DFT results

Calculations on an unsupported (-111) nanosheet comprising 6 cationic layers of m-ZrO2 (P21/c) (bare, doped with 1 Nb for Zr and 1 N for O per 44 Å² cell, dopants in the middle layers) with r2SCAN+rVV10 (remark: not checked against measurements) yield a mean change on doping in the bond vectors of cation layer 1, counted from the surface, mean of both faces of 0.01 angstrom, a mean change on doping in the bond vectors of cation layer 2, counted from the surface, mean of both faces of 0.02 angstrom and a mean change on doping in the bond vectors of cation layer 3, counted from the surface, mean of both faces of 0.06 angstrom.
With r2SCAN+rVV10, we obtain for the 6-cation-layer rutile (P42/mnm) TiO2(110) slab in vacuum (2×1, no adsorbates, 1 Ta_Ti + 1 N_O / 38 Å², dopants mid-film) (remark: not checked against measurements) a mean change on doping in the bond vectors of cation layer 1, counted from the surface, mean of both faces of 0.00 angstrom, a mean change on doping in the bond vectors of cation layer 2, counted from the surface, mean of both faces of 0.01 angstrom and a mean change on doping in the bond vectors of cation layer 3, counted from the surface, mean of both faces of 0.04 angstrom.
With r2SCAN+rVV10, we obtain for a slab model of the orthorhombic Pca21 Hf0.5Zr0.5O2 (100) surface (free-standing, 6 cation layers) (polar along c, Hf and Zr alternating plane by plane, 1×2 supercell, clean, 2 Gd replacing Hf and 1 missing O per 51 Å² cell, dopants placed in the subsurface cation layer of the face that had the lower vacuum level prior to doping) (remark: not checked against measurements; the doped film is only metastable) a mean doping-induced bond-vector change in cation layer 1 from the face with the higher pre-doping vacuum level of 0.01 angstrom, a mean doping-induced bond-vector change in cation layer 2 from the face with the higher pre-doping vacuum level of 0.01 angstrom, a mean doping-induced bond-vector change in cation layer 3 from the face with the higher pre-doping vacuum level of 0.03 angstrom, a mean doping-induced bond-vector change in cation layer 4 from the face with the higher pre-doping vacuum level of 0.13 angstrom, a mean doping-induced bond-vector change in cation layer 5 from the face with the higher pre-doping vacuum level of 0.35 angstrom and a mean doping-induced bond-vector change in cation layer 6 from the face with the higher pre-doping vacuum level of 0.43 angstrom.
Calculations on an unsupported (111) nanosheet comprising 6 cationic layers of m-HfO2 (P21/c) (2 substitutional La (Hf site, central layers) and 1 V_O per 49 Å² supercell, clean slab) with r2SCAN+rVV10 (remark: not checked against measurements) yield a mean change on doping in the bond vectors of cation layer 1, counted from the surface, mean of both faces of 0.06 angstrom, a mean change on doping in the bond vectors of cation layer 2, counted from the surface, mean of both faces of 0.12 angstrom and a mean change on doping in the bond vectors of cation layer 3, counted from the surface, mean of both faces of 0.39 angstrom.
Calculations on a free-standing (101) film of 6 cation layers cut from tetragonal (P42/nmc) ZrO2 (indexed on a 3.6 × 3.6 × 5.2 Å cell, with 2 H2O taken up on each face, doped with 1 Sr for Zr and 1 O vacancy per 45 Å² cell, dopants in the middle layers) with r2SCAN+rVV10 (remark: not checked against measurements) yield a mean change on doping in the bond vectors of cation layer 1, counted from the surface, mean of both faces of 0.19 angstrom, a mean change on doping in the bond vectors of cation layer 2, counted from the surface, mean of both faces of 0.24 angstrom and a mean change on doping in the bond vectors of cation layer 3, counted from the surface, mean of both faces of 0.32 angstrom.
Calculations on an unsupported (-111) nanosheet comprising 6 cationic layers of m-ZrO2 (P21/c) (with 2 H2O taken up on each face, doped with 1 Al for Zr and 1 interstitial H per 44 Å² cell, dopants in the middle layers) with r2SCAN+rVV10 (remark: not checked against measurements) yield a mean change on doping in the bond vectors of cation layer 1, counted from the surface, mean of both faces of 0.04 angstrom, a mean change on doping in the bond vectors of cation layer 2, counted from the surface, mean of both faces of 0.06 angstrom and a mean change on doping in the bond vectors of cation layer 3, counted from the surface, mean of both faces of 0.17 angstrom.
Calculations on the 6-cation-layer rutile (P42/mnm) TiO2(110) slab in vacuum (2×1 cell, bare, 1 Al_Ti + 1 H_i per 38 Å² cell, dopants in the middle layers) with r2SCAN+rVV10 (remark: not checked against measurements) yield a mean change on doping in the bond vectors of cation layer 1, counted from the surface, mean of both faces of 0.01 angstrom, a mean change on doping in the bond vectors of cation layer 2, counted from the surface, mean of both faces of 0.03 angstrom and a mean change on doping in the bond vectors of cation layer 3, counted from the surface, mean of both faces of 0.13 angstrom.